Relaxed structures from a DFT study of SiF3CH3 adsorbed on Pt(111)

They can include metastable forms and reference structures, such as a clean host or a free molecule. Learned potentials proposed many of the starting structures, and made any amorphous part.

A slab (CF3H3Pt76Si), relaxed in rev-vdW-DF2 with the first 38 atoms held:
84
Lattice="12.1874 0 0 -6.0937 10.5546 0 0 0 25" pbc="T T F"
Pt 0 0 6
Pt 4.811 0.555 6
Pt 9.622 1.111 6
Pt 2.245 1.667 6
Pt 7.056 2.222 6
Pt -0.321 2.777 6
Pt 4.49 3.333 6
Pt 9.301 3.889 6
Pt 1.924 4.444 6
Pt 6.735 5 6
Pt -0.641 5.555 6
Pt 4.169 6.111 6
Pt -3.207 6.666 6
Pt 1.604 7.222 6
Pt 6.414 7.777 6
Pt -0.962 8.333 6
Pt 3.849 8.888 6
Pt -3.528 9.444 6
Pt 1.283 9.999 6
Pt 3.207 0.37 8.283
Pt 8.018 0.926 8.283
Pt 0.641 1.481 8.283
Pt 5.452 2.037 8.283
Pt 10.263 2.592 8.283
Pt 2.886 3.148 8.283
Pt 7.697 3.703 8.283
Pt 0.321 4.259 8.283
Pt 5.132 4.814 8.283
Pt -2.245 5.37 8.283
Pt 2.566 5.925 8.283
Pt 7.377 6.481 8.283
Pt 0 7.036 8.283
Pt 4.811 7.592 8.283
Pt -2.566 8.147 8.283
Pt 2.245 8.703 8.283
Pt -5.132 9.258 8.283
Pt -0.321 9.814 8.283
Pt 4.49 10.369 8.283
Pt 1.606 0.184 10.543
Pt 6.418 0.738 10.543
Pt 11.227 1.294 10.543
Pt 3.851 1.849 10.544
Pt 8.662 2.404 10.543
Pt 1.285 2.961 10.543
Pt 6.096 3.514 10.543
Pt -1.28 4.071 10.544
Pt 3.531 4.626 10.543
Pt 8.341 5.181 10.543
Pt 0.966 5.738 10.543
Pt 5.776 6.292 10.543
Pt -1.6 6.849 10.542
Pt 3.211 7.404 10.544
Pt -4.166 7.96 10.542
Pt 0.646 8.515 10.543
Pt 5.455 9.072 10.543
Pt -1.921 9.627 10.542
Pt 2.89 10.182 10.543
Pt 0.007 0.008 12.838
Pt 4.82 0.564 12.837
Pt 9.63 1.118 12.838
Pt 2.253 1.675 12.837
Pt 7.064 2.229 12.838
Pt -0.312 2.785 12.838
Pt 4.498 3.341 12.838
Pt 9.31 3.895 12.837
Pt 1.933 4.451 12.838
Pt 6.743 5.005 12.837
Pt -0.632 5.561 12.836
Pt 4.176 6.117 12.838
Pt -3.198 6.671 12.833
Pt 1.612 7.229 12.838
Pt 6.419 7.784 12.835
Pt -0.952 8.34 12.835
Pt 3.855 8.896 12.839
Pt -3.519 9.454 12.833
Pt 1.291 10.007 12.838
H 6.192 7.686 15.437
F -3.076 6.808 16.028
F -3.44 9.344 16.023
C 6.459 7.722 16.509
Si -3.923 7.982 16.699
H 6.148 6.774 16.97
H 5.894 8.543 16.973
F -3.485 8.048 18.226

A slab (CF3H3Pt76Si), relaxed in rev-vdW-DF2 with the first 38 atoms held:
84
Lattice="12.1874 0 0 -6.0937 10.5546 0 0 0 25" pbc="T T F"
Pt 0 0 6
Pt 4.811 0.555 6
Pt 9.622 1.111 6
Pt 2.245 1.667 6
Pt 7.056 2.222 6
Pt -0.321 2.777 6
Pt 4.49 3.333 6
Pt 9.301 3.889 6
Pt 1.924 4.444 6
Pt 6.735 5 6
Pt -0.641 5.555 6
Pt 4.169 6.111 6
Pt -3.207 6.666 6
Pt 1.604 7.222 6
Pt 6.414 7.777 6
Pt -0.962 8.333 6
Pt 3.849 8.888 6
Pt -3.528 9.444 6
Pt 1.283 9.999 6
Pt 3.207 0.37 8.283
Pt 8.018 0.926 8.283
Pt 0.641 1.481 8.283
Pt 5.452 2.037 8.283
Pt 10.263 2.592 8.283
Pt 2.886 3.148 8.283
Pt 7.697 3.703 8.283
Pt 0.321 4.259 8.283
Pt 5.132 4.814 8.283
Pt -2.245 5.37 8.283
Pt 2.566 5.925 8.283
Pt 7.377 6.481 8.283
Pt 0 7.036 8.283
Pt 4.811 7.592 8.283
Pt -2.566 8.147 8.283
Pt 2.245 8.703 8.283
Pt -5.132 9.258 8.283
Pt -0.321 9.814 8.283
Pt 4.49 10.369 8.283
Pt 1.606 0.182 10.543
Pt 6.417 0.739 10.543
Pt 11.228 1.293 10.543
Pt 3.851 1.849 10.543
Pt 8.663 2.405 10.544
Pt 1.285 2.959 10.542
Pt 6.098 3.516 10.543
Pt -1.28 4.071 10.543
Pt 3.531 4.627 10.542
Pt 8.343 5.183 10.543
Pt 0.965 5.738 10.543
Pt 5.777 6.293 10.542
Pt -1.6 6.849 10.544
Pt 3.21 7.405 10.543
Pt -4.166 7.96 10.543
Pt 0.643 8.517 10.542
Pt 5.455 9.07 10.543
Pt -1.922 9.627 10.543
Pt 2.889 10.182 10.544
Pt 0.009 0.008 12.838
Pt 4.82 0.563 12.838
Pt 9.63 1.119 12.838
Pt 2.254 1.673 12.836
Pt 7.065 2.23 12.838
Pt -0.313 2.785 12.837
Pt 4.5 3.339 12.835
Pt 9.309 3.896 12.838
Pt 1.931 4.45 12.832
Pt 6.745 5.007 12.836
Pt -0.635 5.563 12.838
Pt 4.18 6.119 12.832
Pt -3.199 6.674 12.838
Pt 1.61 7.232 12.835
Pt 6.424 7.786 12.837
Pt -0.955 8.341 12.838
Pt 3.858 8.898 12.838
Pt -3.519 9.451 12.838
Pt 1.291 10.008 12.838
H 1.469 7.386 15.437
F 2.088 4.402 16.024
F 4.145 5.929 16.025
C 1.629 7.169 16.509
Si 2.716 5.705 16.698
H 0.648 6.992 16.971
H 2.083 8.057 16.972
F 2.98 5.349 18.225

A slab (CF3H3Pt76Si), relaxed in rev-vdW-DF2 with the first 38 atoms held:
84
Lattice="12.1874 0 0 -6.0937 10.5546 0 0 0 25" pbc="T T F"
Pt 0 0 6
Pt 4.811 0.555 6
Pt 9.622 1.111 6
Pt 2.245 1.667 6
Pt 7.056 2.222 6
Pt -0.321 2.777 6
Pt 4.49 3.333 6
Pt 9.301 3.889 6
Pt 1.924 4.444 6
Pt 6.735 5 6
Pt -0.641 5.555 6
Pt 4.169 6.111 6
Pt -3.207 6.666 6
Pt 1.604 7.222 6
Pt 6.414 7.777 6
Pt -0.962 8.333 6
Pt 3.849 8.888 6
Pt -3.528 9.444 6
Pt 1.283 9.999 6
Pt 3.207 0.37 8.283
Pt 8.018 0.926 8.283
Pt 0.641 1.481 8.283
Pt 5.452 2.037 8.283
Pt 10.263 2.592 8.283
Pt 2.886 3.148 8.283
Pt 7.697 3.703 8.283
Pt 0.321 4.259 8.283
Pt 5.132 4.814 8.283
Pt -2.245 5.37 8.283
Pt 2.566 5.925 8.283
Pt 7.377 6.481 8.283
Pt 0 7.036 8.283
Pt 4.811 7.592 8.283
Pt -2.566 8.147 8.283
Pt 2.245 8.703 8.283
Pt -5.132 9.258 8.283
Pt -0.321 9.814 8.283
Pt 4.49 10.369 8.283
Pt 1.606 0.181 10.542
Pt 6.418 0.738 10.542
Pt 11.229 1.294 10.544
Pt 3.852 1.849 10.542
Pt 8.664 2.405 10.543
Pt 1.285 2.961 10.542
Pt 6.097 3.516 10.542
Pt -1.279 4.071 10.543
Pt 3.53 4.627 10.543
Pt 8.342 5.181 10.543
Pt 0.964 5.738 10.543
Pt 5.776 6.293 10.544
Pt -1.601 6.848 10.543
Pt 3.21 7.405 10.543
Pt -4.167 7.958 10.543
Pt 0.644 8.515 10.544
Pt 5.455 9.07 10.543
Pt -1.922 9.625 10.542
Pt 2.891 10.182 10.543
Pt 0.006 0.006 12.838
Pt 4.82 0.56 12.832
Pt 9.63 1.118 12.838
Pt 2.249 1.673 12.835
Pt 7.066 2.229 12.835
Pt -0.314 2.785 12.839
Pt 4.499 3.343 12.833
Pt 9.309 3.896 12.838
Pt 1.931 4.452 12.838
Pt 6.744 5.008 12.837
Pt -0.633 5.562 12.838
Pt 4.177 6.119 12.837
Pt -3.199 6.673 12.838
Pt 1.612 7.228 12.838
Pt 6.423 7.785 12.838
Pt -0.954 8.338 12.837
Pt 3.857 8.895 12.838
Pt -3.521 9.449 12.837
Pt 1.293 10.005 12.836
H 2.011 1.54 15.435
F 4.928 0.641 16.017
F 4.571 3.179 16.035
C 2.279 1.559 16.507
Si 4.085 1.812 16.699
H 1.967 0.604 16.953
H 1.716 2.373 16.984
F 4.524 1.862 18.226

A slab (CF3H3Pt76Si), relaxed in rev-vdW-DF2 with the first 38 atoms held:
84
Lattice="12.1874 0 0 -6.0937 10.5546 0 0 0 25" pbc="T T F"
Pt 0 0 6
Pt 4.811 0.555 6
Pt 9.622 1.111 6
Pt 2.245 1.667 6
Pt 7.056 2.222 6
Pt -0.321 2.777 6
Pt 4.49 3.333 6
Pt 9.301 3.889 6
Pt 1.924 4.444 6
Pt 6.735 5 6
Pt -0.641 5.555 6
Pt 4.169 6.111 6
Pt -3.207 6.666 6
Pt 1.604 7.222 6
Pt 6.414 7.777 6
Pt -0.962 8.333 6
Pt 3.849 8.888 6
Pt -3.528 9.444 6
Pt 1.283 9.999 6
Pt 3.207 0.37 8.283
Pt 8.018 0.926 8.283
Pt 0.641 1.481 8.283
Pt 5.452 2.037 8.283
Pt 10.263 2.592 8.283
Pt 2.886 3.148 8.283
Pt 7.697 3.703 8.283
Pt 0.321 4.259 8.283
Pt 5.132 4.814 8.283
Pt -2.245 5.37 8.283
Pt 2.566 5.925 8.283
Pt 7.377 6.481 8.283
Pt 0 7.036 8.283
Pt 4.811 7.592 8.283
Pt -2.566 8.147 8.283
Pt 2.245 8.703 8.283
Pt -5.132 9.258 8.283
Pt -0.321 9.814 8.283
Pt 4.49 10.369 8.283
Pt 1.608 0.182 10.543
Pt 6.419 0.738 10.543
Pt 11.229 1.294 10.543
Pt 3.854 1.849 10.542
Pt 8.663 2.405 10.543
Pt 1.287 2.961 10.542
Pt 6.098 3.516 10.543
Pt -1.28 4.072 10.542
Pt 3.532 4.626 10.544
Pt 8.342 5.183 10.543
Pt 0.965 5.738 10.543
Pt 5.776 6.293 10.543
Pt -1.601 6.85 10.543
Pt 3.21 7.403 10.543
Pt -4.166 7.96 10.543
Pt 0.645 8.515 10.544
Pt 5.455 9.069 10.542
Pt -1.92 9.627 10.543
Pt 2.89 10.181 10.543
Pt 0.009 0.005 12.832
Pt 4.821 0.562 12.838
Pt 9.629 1.118 12.835
Pt 2.257 1.674 12.834
Pt 7.064 2.229 12.838
Pt -0.312 2.787 12.833
Pt 4.5 3.341 12.838
Pt 9.309 3.896 12.837
Pt 1.935 4.454 12.838
Pt 6.744 5.007 12.838
Pt -0.632 5.564 12.837
Pt 4.179 6.118 12.838
Pt -3.198 6.673 12.838
Pt 1.613 7.229 12.838
Pt 6.425 7.783 12.837
Pt -0.953 8.34 12.838
Pt 3.857 8.895 12.836
Pt -3.517 9.449 12.838
Pt 1.292 10.006 12.838
H 2.539 1.64 15.438
F 12.095 0.095 16.021
F -0.335 2.646 16.031
C 2.271 1.605 16.509
Si 0.456 1.432 16.699
H 2.796 0.753 16.963
H 2.628 2.532 16.98
F 0.015 1.384 18.227

A slab (CF3H3Pt76Si), relaxed in rev-vdW-DF2 with the first 38 atoms held:
84
Lattice="12.1874 0 0 -6.0937 10.5546 0 0 0 25" pbc="T T F"
Pt 0 0 6
Pt 4.811 0.555 6
Pt 9.622 1.111 6
Pt 2.245 1.667 6
Pt 7.056 2.222 6
Pt -0.321 2.777 6
Pt 4.49 3.333 6
Pt 9.301 3.889 6
Pt 1.924 4.444 6
Pt 6.735 5 6
Pt -0.641 5.555 6
Pt 4.169 6.111 6
Pt -3.207 6.666 6
Pt 1.604 7.222 6
Pt 6.414 7.777 6
Pt -0.962 8.333 6
Pt 3.849 8.888 6
Pt -3.528 9.444 6
Pt 1.283 9.999 6
Pt 3.207 0.37 8.283
Pt 8.018 0.926 8.283
Pt 0.641 1.481 8.283
Pt 5.452 2.037 8.283
Pt 10.263 2.592 8.283
Pt 2.886 3.148 8.283
Pt 7.697 3.703 8.283
Pt 0.321 4.259 8.283
Pt 5.132 4.814 8.283
Pt -2.245 5.37 8.283
Pt 2.566 5.925 8.283
Pt 7.377 6.481 8.283
Pt 0 7.036 8.283
Pt 4.811 7.592 8.283
Pt -2.566 8.147 8.283
Pt 2.245 8.703 8.283
Pt -5.132 9.258 8.283
Pt -0.321 9.814 8.283
Pt 4.49 10.369 8.283
Pt 1.607 0.183 10.543
Pt 6.416 0.739 10.543
Pt 11.229 1.293 10.543
Pt 3.851 1.85 10.543
Pt 8.662 2.405 10.544
Pt 1.285 2.96 10.543
Pt 6.096 3.517 10.543
Pt -1.28 4.07 10.543
Pt 3.53 4.627 10.544
Pt 8.342 5.182 10.543
Pt 0.964 5.737 10.543
Pt 5.777 6.294 10.543
Pt -1.601 6.848 10.543
Pt 3.211 7.404 10.542
Pt -4.166 7.96 10.544
Pt 0.644 8.515 10.542
Pt 5.457 9.071 10.543
Pt -1.922 9.627 10.542
Pt 2.89 10.182 10.542
Pt 0.008 0.008 12.838
Pt 4.818 0.564 12.837
Pt 9.631 1.12 12.837
Pt 2.253 1.674 12.838
Pt 7.064 2.231 12.837
Pt -0.312 2.785 12.838
Pt 4.498 3.34 12.838
Pt 9.309 3.896 12.838
Pt 1.933 4.45 12.837
Pt 6.743 5.007 12.838
Pt -0.634 5.561 12.837
Pt 4.179 6.117 12.837
Pt -3.201 6.673 12.838
Pt 1.613 7.227 12.833
Pt 6.423 7.784 12.838
Pt -0.958 8.34 12.835
Pt 3.858 8.896 12.835
Pt -3.522 9.451 12.839
Pt 1.291 10.009 12.833
H -1.217 8.245 15.436
F 1.709 7.383 16.028
F 1.324 9.916 16.026
C -0.95 8.275 16.508
Si 0.852 8.549 16.7
H -1.254 7.321 16.961
H -1.523 9.088 16.978
F 1.289 8.617 18.227
